DFT results

## cubic Hf₂FeIr in Fm-3m, No. 225, Mn-for-Fe substitution, 1 in 8
PET-OMat-S (machine-learned potential) results
ΔE_sub: 0.03 eV

## monoclinic AlB₆P₅As₂ in Cm, No. 8, neutral antisite Al on the P sublattice (site 2 of 5), 42-atom cell, from the pure elements
r2SCAN results
energy of formation: 1.75 eV